First-principles data

1. aqueous cleavage of the Si-B bond of Si(OH)3-BH3⁻ (a cluster model of boron-doped silicon) by F⁻, 3 further explicit waters, etchant at 1 mol/L, dissociative path: LC-ωPBE-D3(BJ)/SMD//B3LYP-D4 (remark: this method missed its lab check; continuum solvation is poor at so high a charge) G_rel of the product complex (25 °C, reference: infinitely separated reactants) -55.3 kJ/mol
2. H-Si(110) surface with each top Si atom singly terminated, etch step (*Si)(*SiH)2Si• + PF5(g) → (*Si)(*SiH)2SiF + PF4(g) (the dangling bond taking F from PF5), 1.25 nm² cell: HSE06-D3(BJ)//r2SCAN+rVV10 with a ωB97M-V cluster correction (remark: r2SCAN+rVV10 missed its lab check on barriers; semilocal DFT tends to lower or remove radicals' barriers) E_act (adsorbed reactants → TS) 0.56 eV, ΔE_TS vs. isolated reactants 0.47 eV, energy barrier for the back reaction from the adsorbed product complex 0.95 eV, overall barrier height (greatest energy of any state above any preceding one, desorption steps included) 0.56 eV